First-principles data

PBEsol run on cubic Al3Sc (Pm-3m), random distribution of Ir on the Al sublattice, c = 2.9/100 per lattice site, or 4% relative to Al sites only finished: smallest nearest-neighbour separation between iridium atoms = 3.00 Å, shortest Ir–Sc distance = 2.83 Å, shortest Ir–Al distance = 2.68 Å, smallest nearest-neighbour separation between scandium atoms = 3.98 Å, shortest Sc–Al distance = 2.77 Å, smallest nearest-neighbour separation between aluminum atoms = 2.68 Å
PBEsol run on Ir24Ta36N40 in amorphous form, melt-and-quench method (remark: its elements have begun to separate, so it may depend on the cell's size; a learned potential made the glass) finished: min. Ir–Ir NN distance = 2.49 Å, shortest Ir–Ta distance = 2.42 Å, shortest Ir–N distance = 1.94 Å, min. Ta–Ta NN distance = 2.80 Å, shortest Ta–N distance = 1.88 Å, min. N–N NN distance = 2.35 Å